Simulation summary

DFT (PBEsol) run on Ga7AlAs7Bi (R3m) finished: single-crystal elastic constant C44 = 31.02 GPa, Voigt-Reuss-Hill Poisson ratio ν_VRH = 0.273, longitudinal wave speed c_L in a polycrystal = 4.483 km/s, transverse elastic wave velocity in the polycrystal = 2.503 km/s, elastic Debye temperature θ_D = 288.7 K
PET-OMAD-S (machine-learned potential) run on hexagonal NbS (P-6m2) finished: single-crystal elastic constant C44 = 117.1 GPa, Voigt-Reuss-Hill Poisson ratio ν_VRH = 0.304, longitudinal wave speed c_L in a polycrystal = 6.337 km/s, transverse elastic wave velocity in the polycrystal = 3.365 km/s, elastic Debye temperature θ_D = 452.2 K